a mean-field microkinetic model on rev-vdW-DF2 (worse than guessing on published processes) run on thermal ALD of Rh on Rh(111) using Rh(EtCp)(COD) followed by HCHO, doses: 10 Pa for 2 s then 100 Pa for 10 s, with 5 s purges, cod: 1,5-cyclooctadiene (remark: this model missed its lab check; the model has no sink for the precursor's carbon, so any that stays limits growth; no growth of Rh, with solid C favoured; that may be false, as this functional puts deposition too far uphill) finished: net Rh growth per cycle (100 °C) = 0.00 atoms/nm², net Rh growth per cycle (200 °C) = 0.00 atoms/nm², net Rh growth per cycle (300 °C) = 0.00 atoms/nm², net Rh growth per cycle (400 °C) = 0.00 atoms/nm²